Calculated properties

cobalt disilicide (Fm3̄m), rhodium dopant on a cobalt site; DFT-r2SCAN; q_Bader(Rh) -1.72 e; Rh magnetic moment 0 μ_B; relaxation volume ΔV_rel 6.8 Å^3; d_min(Rh-Si) 2.41 angstrom
beta-trisilicon tetranitride, boron-vacancy pair (B_Si–V_N), on N bonded to 3 Si at 1.73 Å on average, magnetization 1 μB per cell at charge -1 and 0 μB per cell at charge -2; DD-r2SCAN (remark: one charge is never the lowest (negative U); the pair isn't bound at some charges; such values missed their lab check); lattice relaxation energy in charge state -1, starting from the relaxed structure of charge state -2 2.13 eV; lattice relaxation energy in charge state -2, starting from the relaxed structure of charge state -1 1.90 eV
monoclinic hafnium dioxide, lanthanum-tungsten pair (La_Hf–W_Hf), charge +2, spin 1/2, about C1 symmetry, nucleus: O with 3 Hf at 2.04 to 2.14 Å, 2.83 Å from the atom with the most spin; DFT-HSE06 (remark: the sign means little, as η is near 1); ¹⁷O NQCC 0.72 MHz; quadrupole asymmetry parameter 0.95
clean TiN(100) slab, O atom (bonded to C and Si) of intact adsorbed Si(OEt)4, 0.86 nm⁻² coverage; r2SCAN+rVV10; bond length d(O-C) 1.41 angstrom; bond length d(O-Si) 1.68 angstrom; height above the topmost non-hydrogen atom of the adsorbate-free surface 3.7 angstrom
copper dialuminide (I4/mcm), vacancy-mediated migration of yttrium, substituting for Al, as a complex with a vacant Al site; PBEsol on r2SCAN geometries (remark: the same calculation in r2SCAN missed its lab check; an upper bound); Q at fixed vacancy concentration 0.54 eV
La₂Si₂O₇ in non-crystalline form, reaction La-O + NH3 → La-NH2 + H-O of one molecule with one La-O bond, attack at La in 7-fold O coordination, breaking a typical 2.68 Å bond to O, which has 1 Si and 3 La nearest neighbors and bond angles of 88°, 102° and 105° with that bond; r2SCAN+rVV10 (remark: this method missed its lab check on reaction energies; a learned potential made the glass; other bonds change too; the search is unsure in glasses with a metal; includes a lasting rearrangement of the glass); change in Gibbs free energy on reaction at 1 bar per gaseous species and 25 °C 1.83 eV; change in Gibbs free energy on reaction at 1 bar per gaseous species and 400 °C 2.48 eV; change in Gibbs free energy on reaction at 1 bar per gaseous species and 900 °C 3.31 eV
monoclinic ZrO2 (P21/c), N on O's site, threefold O site, charge -1, no free-carrier scattering, 1e20 defects/cm³, 300 K, relaxation-time approximation; HSE06 (partly with r2SCAN force constants) + T-matrix and Boltzmann transport (remark: the same calculation in r2SCAN missed its lab check on dopants that give free carriers; the defect's scattering is probably a little low; the host's anharmonic force constants fit less well than usual); phonon mean free path at 50% cumulative thermal conductivity 27 nm
gas-phase reaction WHF₅ + H₂ → WH₂F₄ + HF; transition-state theory with Eckart tunneling on PW6B95-D3(BJ)//ωB97X-D3(BJ) (remark: the same calculation in ωB97M-V missed its lab check on rates); base-10 logarithm of the limiting high-pressure rate constant k_∞ in cm³ molecule⁻¹ s⁻¹ at 100 °C -27.9; base-10 logarithm of the limiting high-pressure rate constant k_∞ in cm³ molecule⁻¹ s⁻¹ at 200 °C -24.6; base-10 logarithm of the limiting high-pressure rate constant k_∞ in cm³ molecule⁻¹ s⁻¹ at 300 °C -22.5; base-10 logarithm of the limiting high-pressure rate constant k_∞ in cm³ molecule⁻¹ s⁻¹ at 400 °C -21.0